Simulation summary

compound	space group	case	method	remark	formation energy [eV]
Pb₇S₂Se₃Te₂	P1̄	neutral Li interstitial (Liᵢ), 28-atom supercell, elemental reference states	DFT (r2SCAN)	-	-0.35
GaZnNO	Pmc2₁	neutral Zn antisite on the Ga site (ZnGa), 32-atom supercell, elemental reference states	DFT (r2SCAN)	-	2.59
CuSr₂O₂Cl₂	I4/mmm	neutral Cl-site vacancy (VCl), 35-atom supercell, elemental reference states	DFT (r2SCAN)	-	3.21
Al₇La₃Mg₂	R3̄m	neutral Mg-site vacancy (VMg), 48-atom supercell, elemental reference states	DFT-PBEsol	-	0.77
ZnPd₆Nb	P4/mmm	neutral Pd-site vacancy (VPd) (next to 2 Nb, 8 Pd and 2 Zn), 32-atom supercell, elemental reference states	PET-OMat-S (machine-learned potential)	-	1.83
PtTa	Pmma	neutral Pt antisite on the Ta site (PtTa) (site 1 of 2), 24-atom cell, Ta-rich growth conditions	PET-MAD-S 1.6 (machine-learned potential)	-	1.27
Sn₂AuSb	R3m	neutral Sn-site vacancy (VSn) (site 1 of 2), 28-atom supercell, elemental reference states	DFT-PBEsol	doubtful	0.49
PdCoO₃	R3̄	neutral Co self-interstitial (Coᵢ), 40-atom supercell, elemental reference states	hybrid DFT (HSE06)	doubtful: it includes the strain energy of another functional's geometry	-1.20
Si₂C	P2/m	neutral C self-interstitial (Cᵢ), 24-atom cell, Si-rich growth conditions	AM05	doubtful: it includes the strain energy of another functional's geometry	1.40
PdZrSi	Pnma	neutral Si-site vacancy (VSi), 24-atom supercell, elemental reference states	DFT-PBEsol	-	3.65
Cr₅B₂Ge	I4/mcm	neutral Cr-site vacancy (VCr) (3-fold site), 32-atom supercell, elemental reference states	PET-OMat-S (machine-learned potential)	-	1.58
Al₂CuY	C2/m	neutral Y-site vacancy (VY) (20-fold site), 36-atom supercell, elemental reference states	MACE-MPA-0 (machine-learned potential)	-	3.54
Ca2Pt6Si3	P31m	neutral Pt vacancy (10-fold site), 33-atom cell, from the pure elements	r²SCAN+SOC	-	1.52
BiNaF₆	R3̄	neutral F-site vacancy (VF), 32-atom supercell, elemental reference states	hybrid DFT (HSE06)	doubtful: it includes the strain energy of another functional's geometry	2.52
Ba3As2P	P-62m	neutral P vacancy, 36-atom cell, from the pure elements	DFT-PBEsol	-	1.88
WSc₆Sb₂	P31m	neutral Sb antisite on the Sc site (SbSc) (12-fold site), 27-atom supercell, elemental reference states	vdW-DF3-opt1	doubtful: it includes the strain energy of another functional's geometry	0.61
AlPtSr₂	R3m	neutral Sr self-interstitial (Srᵢ), 28-atom supercell, elemental reference states	DFT-PBEsol	-	1.57
Sn₃InTi₁₂	Pmmm	neutral Ti-site vacancy (VTi) (site 3 of 5), 32-atom supercell, elemental reference states	DFT (r2SCAN)	-	1.82
SnIr₄Sr₂Sb₃	P4̄m2	neutral Sb antisite on the Ir site (SbIr) (site 3 of 3), 30-atom supercell, elemental reference states	r²SCAN+SOC	doubtful: it includes the strain energy of another functional's geometry	1.73
PtCaSr	F4̄3m	neutral Ca-site vacancy (VCa), 48-atom supercell, elemental reference states	mBEEF	doubtful: it includes the strain energy of another functional's geometry	0.70
ordered NiSe₀.₅S₁.₅	-	neutral Se-site vacancy (VSe) in a sheet, 36-atom supercell, elemental reference states	DFT (r2SCAN)	-	0.69
6H-FeBaO₃	P6₃/mmc	neutral O-site vacancy (VO) (site 1 of 2), 30-atom supercell, elemental reference states	r²SCAN+rVV10	-	2.16
Bi₃Ba₅O	Fmmm	neutral Ba-site vacancy (VBa) (12-fold site), 36-atom supercell, elemental reference states	DFT (LDA)	doubtful: it includes the strain energy of another functional's geometry	2.91
SnCuBa	P6₃/mmc	neutral Sn self-interstitial (Snᵢ), 24-atom supercell, elemental reference states	r²SCAN+SOC	doubtful: it includes the strain energy of another functional's geometry	-0.41
ZrFe5Ga7	C2	neutral Ga vacancy (next to 4 Fe and 6 Ga), 26-atom cell, from the pure elements	SevenNet-0 (machine-learned potential)	-	0.69
In₅Pt₁₁	P2/m	neutral Pt-site vacancy (VPt) (site 1 of 7), 32-atom cell, Pt-rich growth conditions	SevenNet-0 (machine-learned potential)	-	0.88
TiAl7	Fm-3m	neutral Ti-on-Al antisite (next to 10 Al and 2 Ti), 32-atom cell, Ti-rich	hybrid DFT (HSE06)	doubtful: it includes the strain energy of another functional's geometry	-1.18
Be₄NaAs₃	R3̄m	neutral O interstitial (Oᵢ), 32-atom supercell, elemental reference states	MACE-MPA-0 (machine-learned potential)	-	-2.31
WPt6In	P4/mmm	neutral In-on-Pt antisite (next to 4 In and 8 Pt), 32-atom cell, from the pure elements	SG4	doubtful: it includes the strain energy of another functional's geometry	0.78
Si₃Ge₂Sn	Pm	neutral Ge-site vacancy (VGe) (next to 1 Si and 3 Sn), 24-atom supercell, elemental reference states	rMS-RPBEl	doubtful: it includes the strain energy of another functional's geometry	1.31
BiCuPd₁₄	Amm2	neutral Pd-site vacancy (VPd) (site 5 of 7), 32-atom supercell, elemental reference states	PET-OMat-S (machine-learned potential)	-	1.26
ordered Cs₀.₅K₀.₅CdSb	P3̄m1	neutral Sb antisite on the Cd site (SbCd), 24-atom supercell, elemental reference states	hybrid DFT (HSE06)	doubtful: it includes the strain energy of another functional's geometry	1.22